Simulation summary

| crystal | space group | theory | remark | result |
|---|---|---|---|---|
| Li2InAsS4 | I-42m, tetragonal | PBEsol | - | directional harmonic mean hole mass ⟨1/mh*⟩⁻¹ 0.324 mₑ; arithmetic mean of the Voigt and Reuss shear moduli 16.06 GPa; Young's modulus E in the Hill approximation 40.44 GPa; elastic modulus C11 61.47 GPa; elastic modulus C12 26.23 GPa |
| Ag3SeF | R3, rhombohedral | r²SCAN+D3(BJ) | - | directional harmonic mean hole mass ⟨1/mh*⟩⁻¹ 0.804 mₑ |
| BaPb3Se4 | Cmmm, orthorhombic | PBEsol | doubtful | directional harmonic mean hole mass ⟨1/mh*⟩⁻¹ 0.136 mₑ |
| MgCdZnSe2S | C2, monoclinic | r²SCAN-L | - | directional harmonic mean hole mass ⟨1/mh*⟩⁻¹ 0.428 mₑ |
| HfGeO4 | C2221 | MGGAC | doubtful | directional harmonic mean hole mass ⟨1/mh*⟩⁻¹ 2.735 mₑ |
| KLiBeTe2 | P3m1, trigonal | vdW-DF3-opt2 | - | directional harmonic mean hole mass ⟨1/mh*⟩⁻¹ 0.477 mₑ; arithmetic mean of the Voigt and Reuss shear moduli 15.64 GPa; Young's modulus E in the Hill approximation 39.74 GPa; elastic modulus C11 50.03 GPa; elastic modulus C12 23.83 GPa |
| Hg3Zn3Se3STe2 | Cm, monoclinic | r²SCAN | - | directional harmonic mean hole mass ⟨1/mh*⟩⁻¹ 0.131 mₑ; maximum zone-centre vibrational frequency of the computational cell 283.8 cm-1; ΔE_mix vs. Cm Hg3Zn3Se4Te2 and Cm Hg3Zn3S4Te2 -3.717 meV per atom |
| NaGeO6I | P312, trigonal | r²SCAN | doubtful | directional harmonic mean hole mass ⟨1/mh*⟩⁻¹ 5.278 mₑ |
| Ba4PIBr4 | Cm, monoclinic | PBEsol | doubtful | directional harmonic mean hole mass ⟨1/mh*⟩⁻¹ 2.452 mₑ |
| Pb3CdTe4 | C2/m, monoclinic | optB86b-vdW | - | directional harmonic mean hole mass ⟨1/mh*⟩⁻¹ 0.158 mₑ |
| Mg3HfTi2N6 | C2/m | PBEsol | - | directional harmonic mean hole mass ⟨1/mh*⟩⁻¹ 0.413 mₑ; arithmetic mean of the Voigt and Reuss shear moduli 153.2 GPa; Young's modulus E in the Hill approximation 367.7 GPa; νH 0.201; vL (polycrystal) 8.347 km s⁻¹ |
| K2PI5 | I4mm, tetragonal | r²SCAN+D3(BJ) | - | directional harmonic mean hole mass ⟨1/mh*⟩⁻¹ 1.172 mₑ |
| LaAgTe2 | P2_12_12_1, orthorhombic | PBEsol | - | directional harmonic mean hole mass ⟨1/mh*⟩⁻¹ 0.364 mₑ; arithmetic mean of the Voigt and Reuss shear moduli 17.63 GPa; Young's modulus E in the Hill approximation 46.26 GPa; maximum zone-centre vibrational frequency of the computational cell 169.7 cm-1; νH 0.312; vL (polycrystal) 3.108 km s⁻¹ |
| CdMg5S4Te2 | P3m1 | PBEsol | - | directional harmonic mean hole mass ⟨1/mh*⟩⁻¹ 0.474 mₑ; arithmetic mean of the Voigt and Reuss shear moduli 13.96 GPa; Young's modulus E in the Hill approximation 38.19 GPa; elastic modulus C11 70.44 GPa; elastic modulus C12 39.71 GPa |
| Ga4SiGeSe2 | I-4, tetragonal | r²SCAN | - | directional harmonic mean hole mass ⟨1/mh*⟩⁻¹ 0.172 mₑ; maximum zone-centre vibrational frequency of the computational cell 395.1 cm-1; ΔE_mix vs. I-42d Ga2SiSe and I-42d Ga2GeSe 0.336 meV per atom |
| Na4Cd2S2TeSe | Cm, monoclinic | r²SCAN | - | directional harmonic mean hole mass ⟨1/mh*⟩⁻¹ 0.581 mₑ; maximum zone-centre vibrational frequency of the computational cell 281.5 cm-1; ΔE_mix vs. P3m1 Na2CdSTe and P3m1 Na2CdSSe 3.149 meV per atom |
| NaAg2BiBr6 | R3 | TM | doubtful | directional harmonic mean hole mass ⟨1/mh*⟩⁻¹ 1.191 mₑ |
| NaLi2V3O6 | Cm | r²SCAN | - | directional harmonic mean hole mass ⟨1/mh*⟩⁻¹ 1.013 mₑ |
| MgCdAg2Sc2Te6 | P1, triclinic | PBEsol | doubtful | directional harmonic mean hole mass ⟨1/mh*⟩⁻¹ 0.923 mₑ |
| KYF4 | P4/mmm | PBEsol | doubtful | directional harmonic mean hole mass ⟨1/mh*⟩⁻¹ 2.392 mₑ |
| strontium orthosilicate | P2_1/m, monoclinic | HSE06 | doubtful | directional harmonic mean hole mass ⟨1/mh*⟩⁻¹ 3.159 mₑ |
| Na3TaSe4 | I-42m, tetragonal | TASK | - | directional harmonic mean hole mass ⟨1/mh*⟩⁻¹ 3.782 mₑ |
| AgSbTe | C2/c, monoclinic | PBEsol | doubtful | directional harmonic mean hole mass ⟨1/mh*⟩⁻¹ 0.219 mₑ |
| H2InI3Br2 | P1, triclinic | HSE06+D3(BJ) | doubtful | directional harmonic mean hole mass ⟨1/mh*⟩⁻¹ 1.873 mₑ |